compound	method	Cr root mean square displacement (1D RMSD) at 0 K [Å]	B root mean square displacement (1D RMSD) at 0 K [Å]	O root mean square displacement (1D RMSD) at 0 K [Å]	I root mean square displacement (1D RMSD) at 0 K [Å]
cubic Cr3B7O13I boracite	r2SCAN+U	0.042	0.050	0.048	0.038